With HSE06+D3, we obtain for lithium iodide (P-3m1) (+0.5% uniaxial strain parallel to [1-100]) a calculated band gap of 5.21 eV. As measured, unstrained LiI (Fm-3m) has a band gap of 6.0 eV.